Computed values

Crystal, Symmetry, Functional, Result
strontium lead fluoride SrPb3F8, I4/mmm, r2SCAN meta-GGA, effective hole mass parallel to the ab plane 6.6 m0; effective hole mass along the crystallographic c axis 3.7 m0
CsSbP2S7, C2, r2SCAN+rVV10, hole effective mass along [100] 2.3 m0; hole eff. mass (b direction) 3.3 m0; hole effective mass perpendicular to the ab plane 5.3 m0
Ba2CdSbP, P2_1/m, r2SCAN+rVV10, hole eff. mass (b direction) 0.11 m0; hole effective mass at 5 degrees from the crystallographic c direction 0.57 m0; m_h at 5° to the (100) plane normal 1.7 m0
barium iron selenide Ba2FeSe3, Pnma, r2SCAN+rVV10, effective hole mass along the crystallographic c axis 5.6 m0; hole effective mass along [100] 12 m0; hole eff. mass (b direction) 15 m0
calcium tin chloride CaSnCl4, C2/m, r2SCAN+rVV10, hole mass 12° off the ab-plane normal 0.77 m0; hole eff. mass (b direction) 1.3 m0; effective mass of holes at 12° to the a-axis 3.4 m0
TlPu2O6, P-31m, r2SCAN meta-GGA, effective hole mass parallel to the ab plane 5.1 m0; effective hole mass along the crystallographic c axis 5.5 m0
germanium selenide (GeSe), Imm2, r2SCAN+rVV10, hole eff. mass (b direction) 0.21 m0; hole effective mass along [100] 1.1 m0; effective hole mass along the crystallographic c axis 1.3 m0
cesium cadmium tin fluoride Cs3Cd2SnF9, P-3m1, r2SCAN meta-GGA, effective hole mass parallel to the ab plane 1.4 m0; effective hole mass along the crystallographic c axis 2.4 m0
rubidium protactinium arsenide RbPaAs2, R-3m, r2SCAN+rVV10, effective hole mass parallel to the ab plane 1.2 m0; effective hole mass along the crystallographic c axis 12 m0
copper titanium selenide Cu2TiSe3, C2/m, r2SCAN meta-GGA, hole eff. mass (b direction) 0.35 m0; hole mass 7° off the ab-plane normal 0.98 m0; effective mass of holes at 7° to the a-axis 1.7 m0
C38H32F2N2Si2, P-1, r2SCAN+rVV10, hole effective mass at 16° from the b axis 19 m0; hole effective mass m_h* at 20° to the [111] axis 25 m0
neodymium cuprate (Nd2CuO4), Cmce, r2SCAN meta-GGA, effective hole mass along the crystallographic c axis 0.52 m0; hole effective mass along [100] 6.5 m0; hole eff. mass (b direction) 16 m0
intermetallic K3NaMg2Sn2, Pm, r2SCAN meta-GGA, hole effective mass m_h* at 7° to the [10−1] axis 0.45 m0; hole eff. mass (b direction) 0.90 m0; hole effective mass m_h* at 7° to the [101] axis 3.6 m0
barium calcium molybdenum nitride Ba9Ca3Mo4N16, P2_1, r2SCAN meta-GGA, hole eff. mass (b direction) 5.4 m0; effective mass of holes at 8° to the a-axis 10 m0; hole mass 8° off the ab-plane normal 35 m0
La2(HPO3)3·2H2O, P-1, r2SCAN meta-GGA, hole mass 10° off the ab-plane normal 6.8 m0; hole effective mass m_h* at 9° to the [1−10] axis 17 m0
TlNi(BO3)2, R-3, r2SCAN+U, effective hole mass parallel to the ab plane 1.5 m0; effective hole mass along the crystallographic c axis 1.8 m0
Sr2Cd(BO3)2, C2/m, r2SCAN meta-GGA, hole eff. mass (b direction) 0.70 m0; hole mass 8° off the ab-plane normal 6.1 m0; effective mass of holes at 8° to the a-axis 18 m0
NaTi2Cl6, C2/m, r2SCAN+U, hole eff. mass (b direction) 2.9 m0; hole effective mass along [100] 7.1 m0
Ag3GeF7, Cm, r2SCAN meta-GGA, hole effective mass at 3 degrees from the crystallographic c direction 2.3 m0; hole eff. mass (b direction) 8.3 m0; m_h at 3° to the (100) plane normal 21 m0
Ba3SiO, Pnma, r2SCAN+rVV10, effective hole mass along the crystallographic c axis 0.55 m0; hole eff. mass (b direction) 0.79 m0; hole effective mass along [100] 0.82 m0
Rb3OI, P6_3/mmc, r2SCAN+rVV10, effective hole mass parallel to the ab plane 7.1 m0; effective hole mass along the crystallographic c axis 4.9 m0
Tl2MnAcCl8, P-1, r2SCAN+U+rVV10, hole effective mass m_h* at 13° to the [01−1] axis 2.0 m0; hole effective mass m_h* at 27° to the [1−1−1] axis 3.5 m0; hole effective mass m_h* at 16° to the [111] axis 10 m0
BaLaSe2F, P4/nmm, r2SCAN+rVV10, effective hole mass parallel to the ab plane 1.2 m0
TeSe2, R-3m, r2SCAN+rVV10, effective hole mass parallel to the ab plane 0.76 m0; effective hole mass along the crystallographic c axis 0.36 m0